First-principles data

We ran SCAN+rVV10 on the (100) surface of GaAs (space group P42/mnm) (6.9 Å film) and found that its ionization potential is 5.26 eV. In experiments on GaAs (F-43m), the ionisation energy is 5.4 eV (single crystal, (100) face, 298 K, photoemission yield spectroscopy).
We ran GAM on a (010) slab of zinc tungstate (space group P2₁/c) (11.7 Å film) and found that its ionization potential is 7.17 eV.
When a (010) slab of Ag₂SiSe₃ (space group P2₁/c) (6.9 Å film) is calculated with hybrid DFT (HSE06), the ionization potential is 6.02 eV.
We ran hybrid DFT (HSE06) on a (010) slab of aluminum niobate (space group C2/c) (15.1 Å film) and found that its ionization potential is 8.03 eV.
When a two-dimensional (2D) nanosheet of aluminum chloride (space group R-3) (4 layers) is calculated with r2SCAN+D3(BJ), the ionization potential is 8.27 eV.
We ran HSE12s on a (001) slab of thallium triiodide (space group Pnma) (9.6 Å film) and found that its ionization potential is 6.85 eV.
We ran DFT (r2SCAN) on a Br-for-I substitution (Br_{I}) (site 2 of 2) in a sheet of Bi₂SSeI₂ (1 in 12) (remark: doubtful) and found that its ionization potential is 6.39 eV.
When a (110) slab of Fr₂RbLuF₆ (space group Fm-3m) (13.6 Å film) is calculated with r2SCAN+D3(BJ)-ATM, the ionization potential is 6.44 eV.
When a two-dimensional (2D) nanosheet of In₂Sb₄Te₉ (space group Cm) (1 layer) is calculated with sX-LDA (remark: doubtful), the ionization potential is 5.54 eV.
We ran r2SCAN+D3(BJ)-ATM on a neutral Se vacancy (V_{Se}) (site 4 of 5) in a sheet of TiSn₄S₅Se₅ (30-atom cell) and found that its ionization potential is 6.05 eV.
We ran HISS on a (11-20) slab of KInSbH (space group R3m) (6.8 Å film) and found that its ionization potential is 4.30 eV.
We ran DFT (r2SCAN) on a (10-11) slab of hexagonal lanthanum oxide (11.8 Å film) and found that its ionization potential is 2.23 eV.